otherwise H-terminated Si(001)-2×1, band of the Si-Cl stretch of Cl bonded to Si (mixed with the antisymmetric Si-C stretch of C bonded to four Si; 2 modes per cell) at the reacting site after the step SiH2Cl2(g) → SiH2Cl* + Cl* (at the two atoms of one dimer (bare Si and bare C)), 2.4 nm² supercell
functional: rev-vdW-DF2
remark: the product may have lower forms; less sure, as it couples to atoms that were held
mean harmonic wavenumber weighted by IR intensity: 498 cm⁻¹

In at the Σ7 (321)[-111] symmetric tilt grain boundary in bcc Mo, solute at its minimum-energy site, area per solute 0.93 nm²
functional: r²SCAN
closest In-Mo separation at the solute atom: 2.79 Å
Bader charge of the In solute: -0.01 e
Voronoi atomic volume of segregated In: 19.6 Å3